formula & space group & system & functional & remark & result & measured \\
\hline
Y3ScPt4Ag4 & Cm & - & GGA-PBEsol & - & computed bandgap energy 0.0 eV & - \\
MoRu6 & - & (001) film, about 12 Å thick ({210} on the underlying cubic axes), with Ni for the outermost Ru & GGA-PBEsol & - & mean distance to the closest neighbouring atom 2.539 angstrom; thickness between the outermost atoms 10.53 angstrom; nearest-neighbor distance between a substituted site and the rest of the film 2.437 angstrom & - \\
MgPb3S2Se2 (10-10) surface & R-3m & 5.9 Å film & GGA-PBEsol & - & computed bandgap energy 0.7 eV & - \\
BaSr4Ca8 & C2/m & - & r²SCAN & - & a-axis lattice constant 12.98 angstrom; unit-cell parameter b 5.785 angstrom; c-axis length 16.93 angstrom; mass density 2.119 g cm⁻³; mean distance to the closest neighbouring atom 4.015 angstrom; lattice angle β of the conventional cell 94.60 degrees & - \\
Nb2TiMoC4 & I-4m2 & - & GGA-PBEsol & - & atomic volume 11 Å³/atom & - \\
HfPt4Ni3 & C2/m & point defect Co_Ni (next to 4 Ni and 8 Pt), 1 in 12 & r²SCAN & - & electronic density of states near the Fermi level (within about 0.4 eV) 0.725 states/eV per atom; DOS spin polarization near E_F -42.18 %; total spin magnetic moment of the cell 12.31 Bohr magnetons; highest spin moment of any atom 2.221 Bohr magnetons & - \\
Y2Ge & P31m & point defect V_Ge^{×} (site 2 of 2), 27-atom cell & r²SCAN & - & average outward movement of the atoms coordinating the defect site 0.074 angstrom; largest displacement magnitude among host-lattice atoms 0.250 angstrom & - \\
Chevrel-phase Mo3Te4 & - & point defect N_Te (3-fold site), 1 in 16 & HSE & - & computed largest energy gap near the Fermi level 0.665 eV; computed HOMO-LUMO gap 0.000 eV & undoped Mo3Te4 (hR15, R-3): band gap 0 eV (a metal, no gap) \\
Mg2Ru2Sn (100) surface & P4/mbm & 6.6 Å film & r²SCAN & - & WF 3.9 eV & - \\
VIr8 & I4/mmm & (110) surface, 11.4 Å film & HSE & - & WF 5.3 eV & - \\
Rb2MnI6 & Fm-3m & - & AM05+U & - & highest spin moment of any atom 4.332 Bohr magnetons & - \\
ScAlO3 perovskite & Pnma & Sn substituting for Sc, 1 in 8 & vdW-DF-C09 & doubtful: it includes the strain energy of another functional's geometry & substitutional energy 7.1 eV & - \\
LaIrZn (010) surface & Pnma & 8.3 Å film & optB88-vdW & - & computed bandgap energy 0.0 eV & - \\
Al3BN2P2 & P3m1 & neutral P vacancy (3-fold site), 32-atom cell, from the pure elements & r²SCAN & - & formation enthalpy 4.4 eV & - \\
Ru3CuAl8 & Immm & (010) surface, 4.2 Å film & MACE-MPA-0 (machine-learned potential) & - & surface energy σ 1.6 J m-2 & - \\
Sc3SeS2 (001) surface & Immm & 5.6 Å film & r²SCAN & - & electronic density of states near the Fermi level (within about 0.2 eV) 0.856 states/eV per atom & - \\